First-principles data

reaction RhCp(CO)2* → Rh(cyclo[CCHCHCHCH])(CO)2* + H* on Rh(211) precovered with 11.2 H per nm², slab cell with a surface area of 1.78 nm² | RPBE//rev-vdW-DF2 (remark: the barrier may be too low, as DFT didn't follow the whole path; DFT didn't follow the whole path; the saddle is mainly another motion than the bond's breaking) | saddle-point energy with respect to the gaseous reactant -0.42 eV
magnesium- and silicon-codoped wurtzite AlN, with 16.7% and 16.7% of cation sites occupied, respectively, (0001)-oriented film at +1% biaxial strain, single Al32Mg8Si8N48 special quasirandom structure, lowest unconstrained polarization-switching path found for 48 formula units | r2SCAN (remark: not checked against measurements) | polarization switching barrier 86.4 meV per formula unit
CF2 adsorbed on TiN(111), with a full layer of F in the places of the next N, coverage 1.08 per nm², intact | rev-vdW-DF2 (remark: not checked against measurements; an idealized termination; a bond of the surface opens) | adsorption energy E_ads (negative = exothermic) -0.01 eV
wet-etch step in which HF in water breaks the Zr-O bond of the ZrO2 cluster model Zr(OH)3-OZr(OH)3, 4 additional explicit H₂O, etchant at 1 mol L⁻¹, path starting with binding of the new group at the metal center | r2SCAN-D4/SMD//B3LYP-D4 (remark: this method missed its lab check; the change with temperature is unreliable; the metal has fewer neighbors than in many solids, so may react far more easily than its film; the metal may hold too few waters; ωB97M-V's barriers on metals are below measured ones; forms with a further bridge, which can be much lower, were left out) | per-bond log10 TST rate (rate in s⁻¹) for 1 M etchant at T = 80 °C 5.9